Calculated properties

NdBi3O4Cl4 in No. 25 by r2SCAN+rVV10 => κ-weighted median phonon MFP (r2SCAN, BTE, 300 K) 17.5 nm, Γ_4ph/Γ_total of heat-carrying phonons (r2SCAN, 300 K) 7.5 %
monoclinic MnSb2S4 by r2SCAN+rVV10 => κ-weighted median phonon MFP (r2SCAN, BTE, 300 K) 16.9 nm, Γ_4ph/Γ_total of heat-carrying phonons at 300 K (r2SCAN, BTE) 8.0 %
Ag2HgSnTe4 in No. 121 by r2SCAN+rVV10 => κ-weighted median phonon MFP (r2SCAN, BTE, 300 K) 26.8 nm, Γ_4ph/Γ_total of heat-carrying phonons at 300 K (r2SCAN, BTE) 40.6 %
Mg14HgZnO16 in P4/mmm by r²SCAN => κ-weighted median phonon MFP (r2SCAN, BTE, 300 K) 23.8 nm, average lattice thermal conductivity κ_L at 300 K without isotope scattering (Boltzmann transport equation, r2SCAN) 7.70 W m-1 K-1, Γ_4ph/Γ_total of heat-carrying phonons at 300 K (r2SCAN, BTE) 6.6 %
CdPo in No. 216 by r2SCAN+rVV10 => κ-weighted median phonon MFP (r2SCAN, BTE, 300 K) 100.0 nm, Γ_4ph/Γ_total of heat-carrying phonons at 300 K (r2SCAN, BTE) 66.1 %
Sc2InS4 in No. 227 by r²SCAN => κ-weighted median phonon MFP (r2SCAN, BTE, 300 K) 33.4 nm, Γ_4ph/Γ_total of heat-carrying phonons at 300 K (r2SCAN, BTE) 4.4 %
Li2EuSiS4 in No. 121 by r²SCAN => κ-weighted median phonon MFP (r2SCAN, BTE, 300 K) 24.2 nm, Γ_4ph/Γ_total of heat-carrying phonons at 300 K (r2SCAN, BTE) 8.2 %
TlScS2 in P63/mmc by r2SCAN+rVV10 => κ-weighted median phonon MFP (r2SCAN, BTE, 300 K) 6.5 nm, average lattice thermal conductivity κ_L at 300 K without isotope scattering (Boltzmann transport equation, r2SCAN) 3.03 W m-1 K-1, Γ_4ph/Γ_total of heat-carrying phonons at 300 K (r2SCAN, BTE) 24.2 %